Calculated properties

Task: estimate the HSE06-D3(BJ)//r²SCAN+rVV10 with a ωB97M-V cluster correction result for the reaction Si-H* + SiH3(NMe2) → Si-SiH3* + HNMe2 (ligand exchange on a hydrogen-ended surface) on H:Si(100)-2×1 with both atoms of every dimer singly terminated (cell area 1.18 nm²) (remark: not checked against measurements).
Answer: E<sub>a</sub> (from the adsorbed state) 1.03 eV, ΔE‡ relative to separated reactants 0.57 eV, reverse energy barrier from the product state before desorption 0.75 eV and overall activation energy (maximum energy increase from any state to any later state, including desorption) 1.03 eV

Q: What does LAK with a full core hole on r²SCAN geometries give for an O atom (of a hydroxyl; neighbours Ga at 1.95 Å (which has 5 O), In at 2.12 Å (6 O); H at 0.982 Å; 0.98 Å from the defect) at interstitial H (charge +1; as a hydroxyl; nearest metals Ga at 2.3 Å, Ga at 2.6 Å, In at 2.8 Å, Zn at 2.9 Å and In at 3.0 Å) in a-InGaZnO<sub>4</sub> cooled at a rate of 3 × 10¹² K/s (broadening of 1 eV, energy axis shifted so the ZnO peak matches experiment) (remark: not checked against measurements; a learned potential made the glass; includes a lasting rearrangement of the glass)?
A: The O K-edge absorption intensity at the top of peak 1 of 2 (as a cross section) is 0.82 Mb and the σ<sub>peak</sub> (O K-edge, 2nd of 2 peaks) is 1.40 Mb.

Task: estimate the RPBE on r²SCAN geometries result for an extra Ga atom in amorphous Ru46W28N26 (relaxed from the largest voids, mean over sites) (remark: the same calculation in r2SCAN missed its lab check; a learned potential made the glass; the glass settled further at some sites; single hops understate the barrier to diffusion).
Answer: migration barrier of the lowest-energy single hop, relative to its starting site 1.21 eV

Q: What does RPBE ΔSCF on r²SCAN+rVV10 geometries give for a C atom (bonded to 3 H and N; one of 4 alike) of intact adsorbed Hf(NEtMe)4 on clean TiN(100) (coverage = 0.56/nm2) (remark: its lab check passed, but had no case like this; the hole is probably overscreened in this small cell)?
A: The C 1s core-level binding energy (CLBE, Fermi-level reference, aligned to one measured peak) is 286.44 eV.